Simulation summary

According to DFT (PBEsol), monoclinic N4 Nb2 V1 Zr1 in P2/m, no. 10 (antiferromagnetic order between adjacent (001) planes) (remark: doubtful: the cells may be in different spin or electronic states, so their differences needn't come from the stated change) has an energy relative to the solution obtained from ferromagnetic initial spins of -7.57 meV per V atom.
At the DFT (PBEsol) level, EuNi2Ga in P63/mmc shows a cell volume per atom of 17.4 Å³ per atom.
At the DFT (PBEsol) level, tetragonal ordered K0.5Na0.5CuC2 in P4/mmm, no. 123 shows a median energy of optical transitions of 4.012 eV.
At the MS0 level, ScTlS2O8 in P-3m1 (remark: doubtful) shows a harmonic average of the effective mass of holes over crystal directions of 3.217 m_e.
At the r2SCAN+D3(BJ) level, triclinic ordered Ca0.5Sr0.5PTe1.5Se1.5 in P1, no. 1 shows a formation energy from the elements of -0.86 eV per atom.
According to r2SCAN+rVV10, HfS2 in P42/nmc has a harmonic average of the effective mass of holes over crystal directions of 0.422 m_e.
At the DFT-LDA level, rhombohedral In1 O1 Sc2 in R-3m, no. 166 (at 1.5 GPa) shows a theoretical energy band gap of 0.00 eV.
According to hybrid DFT (HSE06), trigonal Al1 O3 Si1 in P-31m, no. 162 (ε_[1-100] = +2%, uniaxial) (remark: doubtful) has an effective mass of electrons of 1.10 m_e.